When an individual Co adatom at the Rh(111) B-step with triangular microfacets is calculated with transition-state theory on PBEsol (remark: the same calculation in r2SCAN+rVV10 missed its lab check on barriers), the ledge-diffusion hop rate per path along the step bottom at 25 °C is 32000 s⁻¹, the ledge-diffusion hop rate per path along the step bottom at 100 °C is 1.2e+06 s⁻¹, the ledge-diffusion hop rate per path along the step bottom at 250 °C is 7.2e+07 s⁻¹ and the ledge-diffusion hop rate per path along the step bottom at 400 °C is 7e+08 s⁻¹. We ran transition-state theory on RPBE with r2SCAN+rVV10's prefactor on a single Mo atom adsorbed at a close-packed step of Cu(100) (remark: the same calculation in r2SCAN+rVV10 missed its lab check on barriers; the adatom is metastable, as it's lower once it enters or rearranges the surface) and found that its ledge-diffusion hop rate per path along the step bottom at 25 °C is 4.1e+07 s⁻¹, its ledge-diffusion hop rate per path along the step bottom at 100 °C is 3.7e+08 s⁻¹, its ledge-diffusion hop rate per path along the step bottom at 250 °C is 4.6e+09 s⁻¹ and its ledge-diffusion hop rate per path along the step bottom at 400 °C is 1.9e+10 s⁻¹. When an isolated Ir adatom at an Ta-alloyed B-type step edge on Ir(111) (Ta in alternate edge sites) is calculated with transition-state theory on r2SCAN+rVV10 (remark: this method missed its lab check on barriers; the added element's arrangement is assumed), the ledge-diffusion hop rate per path along the step bottom at 25 °C is 7.2e-08 s⁻¹, the ledge-diffusion hop rate per path along the step bottom at 100 °C is 0.00055 s⁻¹, the ledge-diffusion hop rate per path along the step bottom at 250 °C is 15 s⁻¹ and the ledge-diffusion hop rate per path along the step bottom at 400 °C is 4200 s⁻¹.